Computed values

crystal, space group, case, method, result
WMo₃Se₈, No. 187, -3% biaxial (0001) strain at constant perpendicular cell length, HSE06+D3, ⟨dNN⟩ 2.489 Å; minimum first-shell distance around Mo 2.487 Å; first-shell Mo bond distance (max.) 2.487 Å
HNiS₂, No. 31, using the HRhS₂ cell parameters, r2SCAN+D3(BJ), "⟨dNN⟩ 1.824 Å; ⟨dNN⟩ (Ni site, 6-fold coordination) 2.319 Å"
NaIn₃Sb₂Te₂, No. 115, using the AgIn₃Sb₂Te₂ cell parameters, GGA-PBEsol, "⟨dNN⟩ 2.786 Å; ⟨dNN⟩ (Na site, 4-fold coordination) 2.896 Å"
TaNbAs₂, No. 44, +2.4% biaxial (001) strain at constant perpendicular cell length, r²SCAN, ⟨dNN⟩ 2.651 Å; minimum first-shell distance around As 2.648 Å; first-shell As bond distance (max.) 2.677 Å
cubic ZnSe, -, +3.6% shear deformation between [110] and [001], HSE, ⟨dNN⟩ 2.454 Å; minimum first-shell distance around Zn 2.454 Å; first-shell Zn bond distance (max.) 2.483 Å
Ga₃NAs₂, No. 119, +1.6% biaxial (001) strain at constant perpendicular cell length, r²SCAN, ⟨dNN⟩ 2.273 Å; minimum first-shell distance around As 2.414 Å; first-shell As bond distance (max.) 2.417 Å
Tl₂MnSnTe₄, No. 121, +2% biaxial (001) strain at constant perpendicular cell length, r²SCAN, ⟨dNN⟩ 2.982 Å; minimum first-shell distance around Mn 2.790 Å; first-shell Mn bond distance (max.) 2.790 Å
K₅AgO₂Se, No. 123, using the K₅AgO₂Po cell parameters, HSE, "⟨dNN⟩ 2.590 Å; ⟨dNN⟩ (Se site, 12-fold coordination) 3.655 Å"
Pd₂In₃, No. 164, +2.4% biaxial (0001) strain at constant perpendicular cell length, r²SCAN, ⟨dNN⟩ 2.783 Å; minimum first-shell distance around Pd 2.774 Å; first-shell Pd bond distance (max.) 3.153 Å
TaPt₄S₇Se₃, No. 156, +2.25% shear deformation between [1-100] and [0001], r2SCAN+D3(BJ), ⟨dNN⟩ 2.431 Å; minimum first-shell distance around Se 2.471 Å; first-shell Se bond distance (max.) 2.615 Å
TaSn₂S₂Se₄, No. 12, +0.75% shear deformation between [010] and [100], r2SCAN+D3(BJ), ⟨dNN⟩ 2.577 Å; minimum first-shell distance around S 2.558 Å; first-shell S bond distance (max.) 2.610 Å
FeCo₃B₄, No. 6, "under uniaxial strain of -2.25% in the [010] direction, other dimensions fixed", GGA-PBEsol, ⟨dNN⟩ 1.938 Å; minimum first-shell distance around Fe 2.079 Å; first-shell Fe bond distance (max.) 2.095 Å
HfTi2GeO8, Cmmm, on the lattice of HfSn2GeO8, r²SCAN, "⟨dNN⟩ 1.986 Å; ⟨dNN⟩ (Ti site, 6-fold coordination) 2.021 Å"
MnNbZn₄, No. 216, using the TiNbZn₄ cell parameters, r²SCAN, "⟨dNN⟩ 2.642 Å; ⟨dNN⟩ (Mn site, 16-fold coordination) 2.965 Å"
WTaSiGe₃, No. 5, using the WHfSiGe₃ cell parameters, r²SCAN, "⟨dNN⟩ 2.584 Å; ⟨dNN⟩ (Ta site, 14-fold coordination) 2.965 Å"
HfTi2Cr2N5, R3m, "-3.6% biaxial strain in the (10-10) plane, other dimensions held", r²SCAN, ⟨dNN⟩ 2.049 Å; minimum first-shell distance around Cr 2.010 Å; first-shell Cr bond distance (max.) 2.094 Å
Ag, No. 225, +1.5% biaxial (110) strain at constant perpendicular cell length, r²SCAN, ⟨dNN⟩ 2.902 Å; minimum first-shell distance around Ag 2.902 Å; first-shell Ag bond distance (max.) 2.946 Å
InGaAlSe₃, No. 8, using the InGaAlTe₃ cell parameters, r2SCAN+D3(BJ), "⟨dNN⟩ 2.519 Å; ⟨dNN⟩ (Se site, 3-fold coordination) 2.602 Å"
Bi₄As₂Se₃, No. 164, "under uniaxial strain of +1.5% in the [1-100] direction, other dimensions fixed", HSE06+D3, ⟨dNN⟩ 2.878 Å; minimum first-shell distance around Se 2.835 Å; first-shell Se bond distance (max.) 3.085 Å
In₄AlPAs₄, No. 8, +2% biaxial (001) strain at constant perpendicular cell length, r²SCAN, ⟨dNN⟩ 2.581 Å; minimum first-shell distance around P 2.489 Å; first-shell P bond distance (max.) 2.619 Å
Sc₂TiGe, No. 63, using the TiNb₂Ge cell parameters, r²SCAN, "⟨dNN⟩ 2.737 Å; ⟨dNN⟩ (Sc site, 12-fold coordination) 2.887 Å"
GeSi₅, No. 156, "under uniaxial strain of +2.4% in the [11-20] direction, other dimensions fixed", r²SCAN, ⟨dNN⟩ 2.375 Å; minimum first-shell distance around Si 2.369 Å; first-shell Si bond distance (max.) 2.424 Å
MgCo₂Zn₃Si₂, No. 156, using the MgRh₂Zn₃Si₂ cell parameters, r²SCAN, "⟨dNN⟩ 2.504 Å; ⟨dNN⟩ (Co site, 11-fold coordination) 2.636 Å"
La₂CrAlO₆, No. 123, using the Ac₂CrAlO₆ cell parameters, HSE, "⟨dNN⟩ 2.086 Å; ⟨dNN⟩ (La site, 12-fold coordination) 2.749 Å"